DFT results

Mg<sub>2</sub>Ag<sub>5</sub>Al<sub>3</sub> (No. 12) by r2SCAN => absorption of a small sphere in water (400 to 700 nm) 12 μm²/μm³, absorption of a small sphere in water (700 to 1350 nm) 3.7 μm²/μm³
HfRuPtAl (No. 119) by r2SCAN => wavelength (dip in reflectance) 440 nm, reflectance (dip in reflectance) 43 %
KNpCl<sub>6</sub> (No. 148) by r²SCAN+rVV10 => energy of formation -2.00 eV per atom
Ba2Ag2AsP (P-6m2) by r²SCAN+rVV10 => mean Bader charge (Ba) 1.34 e, mean Bader charge (Ag) -0.17 e, mean Bader charge (As) -1.11 e, mean Bader charge (P) -1.21 e